the reaction Ru(Cp)* → Ru(cyclo[CCHCHCHCH])* + H* on Al/Ru-terminated RuAl(110) was studied in harmonic transition-state theory on optB88-vdW//rev-vdW-DF2 (remark: the same calculation in rev-vdW-DF2 missed its lab check on barriers; an adsorbate's ring lies on the surface, and has nearly left its metal), where its log10 of the reverse rate constant in s⁻¹ at 300 °C, per site at unit coverages equals 4.1. Within harmonic transition-state theory on optB88-vdW//rev-vdW-DF2, the reaction Ti(N(CH3)2)4* → Ti(N(CH3)2)3* + N(CH3)2* on Si-terminated C54-TiSi2(111) precovered with 8.8 Si per nm² (slab area 1.82 × 10⁻¹⁴ cm² per cell) (remark: the same calculation in rev-vdW-DF2 missed its lab check on clean surfaces' barriers; the surface itself rearranges; the barrier may be far too high, as the path may not begin at the reactant's lowest pose; the search may have missed a lower arrangement of the layer) is found to have a log10 of the reverse rate constant in s⁻¹ at 300 °C, per site at unit coverages of 5.3. Within harmonic transition-state theory on optB88-vdW//rev-vdW-DF2, the dissociation of adsorbed HCOOH into COOH* and H* on Ru(10-15) carrying 0.6 p-cymene per nm² (1.69 nm² cell, cymene: p-cymene) (remark: the same calculation in rev-vdW-DF2 missed its lab check on clean surfaces' barriers; the search may have missed a lower arrangement of the layer) is found to have a log10 of the reverse rate constant in s⁻¹ at 300 °C, per site at unit coverages of 4.0. the SiH3SiH2SiH2–H bond-breaking step Si3H8* → SiH3SiH2SiH2* + H* on Si-terminated CoSi2(111) with 6.3 CH2CHCH2 nm⁻² preadsorbed (slab area 1.12 × 10⁻¹⁴ cm² per cell) was studied in harmonic transition-state theory on rev-vdW-DF2 (remark: this method missed its lab check on clean surfaces' barriers; the surface itself rearranges; the layer rearranges into a higher form than its reference, and a lower one may exist; an adsorbed state may be short-lived; the barrier may be too high, as the path starts above the reactants' lowest state; the search may have missed a lower arrangement of the layer; a lower path may have been missed; only an estimate, as no saddle converged), where its log10 of the reverse rate constant in s⁻¹ at 300 °C, per site at unit coverages equals 10.6. the reaction SiI3N(C(CH3)(NCH3))(CH3)* → SiI2N(C(CH3)(NCH3))(CH3)* + I* on Ni/Si-terminated NiSi(010) (axes b < a < c) was studied in harmonic transition-state theory on r²SCAN+rVV10//rev-vdW-DF2 (remark: the same calculation in rev-vdW-DF2 missed its lab check on barriers), where its log10 of the reverse rate constant in s⁻¹ at 300 °C, per site at unit coverages equals -5.1 and its base-10 logarithm of the reactive sticking coefficient at 300 °C equals 0.0. the reaction BC* → B* + C* on Al/Co-terminated CoAl(110) was studied in harmonic transition-state theory on r²SCAN+rVV10//rev-vdW-DF2 (remark: the same calculation in rev-vdW-DF2 missed its lab check on barriers; the saddle has no imaginary mode on a rigid slab; the slab's lower magnetic state isn't used), where its log10 of the reverse rate constant in s⁻¹ at 300 °C, per site at unit coverages equals -2.2. SiH3Cl* → SiH2Cl* + H* on W-precovered, Si-terminated tetragonal WSi2(112) (18.5 W/nm²) (slab area 1.24 × 10⁻¹⁴ cm² per cell) was studied in harmonic transition-state theory on r²SCAN+rVV10//rev-vdW-DF2 (remark: the same calculation in rev-vdW-DF2 missed its lab check on clean surfaces' barriers; an adsorbed state may be short-lived; the surface itself rearranges; the layer rearranges into a higher form than its reference, and a lower one may exist; the layer is metastable; only an estimate, as no saddle converged; may be too fast, as any rise to the separated fragments isn't counted; a reactant or product has no intact minimum), where its log10 of the reverse rate constant in s⁻¹ at 300 °C, per site at unit coverages equals -0.4. the step SiH3CH3* → CH3* + SiH3* on the (100) surface of CoSi, Co/Si-terminated, precovered with 0.6 iPr-dad per nm² (1.56 nm² cell, iPr-dad: 1,4-diisopropyl-1,4-diazabutadiene) was studied in harmonic transition-state theory on r²SCAN+rVV10//rev-vdW-DF2 (remark: the same calculation in rev-vdW-DF2 missed its lab check on clean surfaces' barriers; the energy of spin polarization is rev-vdW-DF2's; the barrier may be too high, as the path starts above the reactants' lowest state; the slab's lower magnetic state isn't used), where its log10 of the reverse rate constant in s⁻¹ at 300 °C, per site at unit coverages equals -2.5. Within harmonic transition-state theory on RPBE//rev-vdW-DF2, the dissociation of adsorbed N2H4 into 2 adsorbed NH2 on Ir(211) at an acac precoverage of 1.6 nm⁻² (1.82 nm² cell, acac: acetylacetonate) (remark: the layer has a lower arrangement that the search missed; the layer rearranges into a higher form than its reference, and a lower one may exist; the search may have missed a lower arrangement of the layer) is found to have a log10 of the reverse rate constant in s⁻¹ at 300 °C, per site at unit coverages of -5.8. Within harmonic transition-state theory on RPBE//rev-vdW-DF2, the reaction Mo(NH3)Cp2* → MoCp2* + NH3* on Mo/N-terminated β-Mo2N(001) (remark: an adsorbate's ring lies on the surface, and has nearly left its metal; the program warned about an electronic state; the barrier may be far too high, as the path may not begin at the reactant's lowest pose) is found to have a log10 of the reverse rate constant in s⁻¹ at 300 °C, per site at unit coverages of -0.2. Within harmonic transition-state theory on rev-vdW-DF2, SiH4* decomposition to SiH3* and H* on the (321) face of molybdenum carrying 1.8 acetylacetonate groups per square nanometer (1.67 nm² cell, acac: acetylacetonate) (remark: this method missed its lab check on clean surfaces' barriers; the layer has a lower arrangement that the search missed) is found to have a log10 of the reverse rate constant in s⁻¹ at 300 °C, per site at unit coverages of -3.9 and a base-10 logarithm of the reaction probability per incident gas molecule at 300 °C, if not blocked by the layer of 0.0. Within harmonic transition-state theory on rev-vdW-DF2, HI(ads) → H(ads) + I(ads) on Al/Rh-terminated RhAl(110) with a preadsorbed I coverage of 4.9 nm⁻² (slab area 1.01 × 10⁻¹⁴ cm² per cell) (remark: this method missed its lab check on clean surfaces' barriers; a lower path, on which other bonds change too, may exist) is found to have a log10 of the reverse rate constant in s⁻¹ at 300 °C, per site at unit coverages of 1.3 and a base-10 logarithm of the reaction probability per incident gas molecule at 300 °C, if not blocked by the layer of -2.3. the reaction SiH4(a) + F(a) → SiH3(a) + HF(a) on Si-terminated (112) tetragonal MoSi2 precovered to 16.9 F per nm² (slab area 1.24 × 10⁻¹⁴ cm² per cell) was studied in harmonic transition-state theory on RPBE//rev-vdW-DF2 (remark: the surface itself rearranges; the layer rearranges into a higher form than its reference, and a lower one may exist; the layer has a lower arrangement that the search missed; the layer rearranges into a lower form than its reference; may include a further rebuilding of the surface; the barrier may be too low, as DFT didn't follow the whole path), where its log10 of the reverse rate constant in s⁻¹ at 300 °C, per site at unit coverages equals 1.8. the reaction SiH3CH3* → CH3* + SiH3* on Si-terminated TaSi2(10-12) precovered with 7.9 CH3 per nm² (slab area 1.53 × 10⁻¹⁴ cm² per cell) was studied in harmonic transition-state theory on optB88-vdW//rev-vdW-DF2 (remark: the same calculation in rev-vdW-DF2 missed its lab check on clean surfaces' barriers; the surface itself rearranges; the layer rearranges into a higher form than its reference, and a lower one may exist; the layer has a lower arrangement that the search missed; the barrier may be too high, as the path starts above the reactants' lowest state; counts from the reactant's rearranged layer; the top may be too high, as its layer is in a higher form than the reactant's; further bonds break past the saddle), where its log10 of the reverse rate constant in s⁻¹ at 300 °C, per site at unit coverages equals -3.3. Within harmonic transition-state theory on RPBE//rev-vdW-DF2, the reaction Al(CH3)3* → Al(CH3)2* + CH3* on Al/Ni-terminated NiAl(110) precovered with 5.3 CH3 per nm² (slab area 0.94 × 10⁻¹⁴ cm² per cell) (remark: the saddle has no imaginary mode on a rigid slab) is found to have a log10 of the reverse rate constant in s⁻¹ at 300 °C, per site at unit coverages of 8.1. the reaction SiH2Cl2* → SiH2Cl* + Cl* on Si-terminated MnP-type RhSi(011) (axes b < a < c) precovered with 8.8 Cl per nm² (1.58 nm² cell) was studied in harmonic transition-state theory on optB88-vdW//rev-vdW-DF2 (remark: the same calculation in rev-vdW-DF2 missed its lab check on clean surfaces' barriers; the layer rearranges into a higher form than its reference, and a lower one may exist; an adsorbed state may be short-lived), where its log10 of the reverse rate constant in s⁻¹ at 300 °C, per site at unit coverages equals 0.0.